Computed values

vdW-DF3-opt2 run on Zn4La2MgSi3 (space group C222), Al_Si center (4-fold site), 1 in 9 finished: DOS within ~0.4 eV of EF = 0.303 states/eV per atom
r²SCAN+rVV10 run on Cr2WMoC4 (space group Pmm2), neutral Mo-on-W antisite, 32-atom cell finished: DOS within ~0.4 eV of EF = 0.276 states/eV per atom
r2SCAN meta-GGA run on MgAuAg3 (space group C2/c) finished: DOS within ~0.4 eV of EF = 0.260 states/eV per atom
GAM run on Hf3Te (space group P1), Se substituting for Te, 1 in 8 finished: DOS within ~0.4 eV of EF = 0.653 states/eV per atom
r2SCAN meta-GGA run on SnPdF6 (space group R-3) finished: DOS within ~0.4 eV of EF = 0.612 states/eV per atom
r2SCAN meta-GGA run on Au2Ca (space group Imma), neutral V_Ca center, 24-atom cell finished: DOS within ~0.4 eV of EF = 0.289 states/eV per atom
HSE06 hybrid DFT run on Al4HfSc (space group F-43m), neutral Sc_Al center, 48-atom cell finished: DOS within ~0.4 eV of EF = 0.335 states/eV per atom
DFT-LDA run on ZnAg2GeTe4 (space group I-42m), neutral Zn_Ge center, 32-atom cell finished: DOS within ~0.4 eV of EF = 0.367 states/eV per atom
HSE06 hybrid DFT run on Al3Cu2PdZr3 (space group P-62m), Ag_Cu center, 1 in 12 finished: DOS within ~0.4 eV of EF = 0.411 states/eV per atom
DFT (PBEsol) run on LaRu2Si2N (space group I4/mmm), Ge substituting for Si, 5.56% Ge finished: DOS within ~0.4 eV of EF = 0.399 states/eV per atom
OFR2 run on MgSc2CSb (space group P2/m), Si substituting for C, 1 in 6 finished: DOS within ~0.4 eV of EF = 0.514 states/eV per atom
HSE06 hybrid DFT run on Ta4VN5 (space group P-6m2), neutral B interstitial, 40-atom cell finished: DOS within ~0.4 eV of EF = 0.128 states/eV per atom
r2SCAN meta-GGA run on AuCu4Sn (space group F-43m), neutral Au-on-Sn antisite, 24-atom cell finished: DOS within ~0.4 eV of EF = 0.338 states/eV per atom
vdW-DF-C09 run on WSi (space group P4/nmm), Ge_Si center, 1 in 16 finished: DOS within ~0.4 eV of EF = 0.285 states/eV per atom
r2SCAN meta-GGA run on Pt3Fe3V2 (space group Pmmm), neutral vanadium antisite on the iron site (site 1 of 3), 32-atom cell (remark: doubtful) finished: DOS within ~0.4 eV of EF = 0.666 states/eV per atom, spin polarisation of the electronic states near the Fermi level = -59.25 %, total magnetic moment per cell = 15.51 μB, highest spin magnetic moment among all atomic sites = 3.068 μB
DFT-LDA run on 3R-NbSe2 finished: DOS within ~0.4 eV of EF = 0.733 states/eV per atom